Simulation summary

crystal & space group & case & method & remark & result \\
\hline
orthorhombic CuRh3Al4 & Pmmm, no. 47 & - & DFT (r2SCAN) & - & formation energy per atom -0.9 eV atom⁻¹ \\
trigonal Cs2PdF6 & P-3m1, no. 164 & - & r2SCANh & - & calculated VBM–CBM gap 3.8 eV \\
rhombohedral NaCd2InBr6 & R3, no. 146 & - & DFT (r2SCAN) & - & static dielectric constant κ 14 \\
Na2Pd3Se4 & Fmmm & - & hybrid DFT (HSE06) & - & formation energy per atom -0.7 eV atom⁻¹ \\
monoclinic Mg2Zn2STe3 & Cm, no. 8 & - & DFT (PBEsol) & - & bulk modulus K 46 GPa \\
trigonal YInW2O8 & P-3m1, no. 164 & - & PET-MAD-S 1.6 (machine-learned potential) & - & bulk modulus K 37 GPa \\
tetragonal Ta2CrIr & P4/mmm, no. 123 & at a pressure of 4 GPa & DFT (PBEsol) & without LO-TO splitting & maximum zone-center phonon frequency (no LO-TO splitting) 278 1/cm \\
Rb2KIrO6 & Fm-3m & - & SevenNet-0 (machine-learned potential) & - & volume 18 Å^3/atom \\
tetragonal Cu2Co2PtNi & P4/mmm, no. 123 & +0.5% isotropic strain within the (001) plane & EAM (force field) & - & volume 12 Å^3/atom \\
tetragonal InGa2AlP4 & I-4, no. 82 & - & DFT (PBEsol) & - & softest optical mode frequency at q = 0 (negative if unstable) 91.36 1/cm; direction-averaged lattice contribution to the thermal conductivity at 300 K 34.65 W/(m·K); basal-plane (⊥ c) lattice thermal conductivity at T = 300 K 35.84 W/(m·K); phonon thermal conductivity along the c-axis at 300 K 32.26 W/(m·K); direction-averaged lattice contribution to the thermal conductivity at 300 K with every element isotopically pure 35.16 W/(m·K) \\
tetragonal TiNbWAl & I4/mmm, no. 139 & - & SCAN & doubtful: it includes the strain energy of another functional's geometry & mixing enthalpy with respect to P4/mmm Ti2WAl and P4/mmm Nb2WAl -25.36 meV/atom \\
trigonal Hf2PtSe6 & P-3m1, no. 164 & - & HSE06+D3(BJ) & - & volume 22 Å^3/atom \\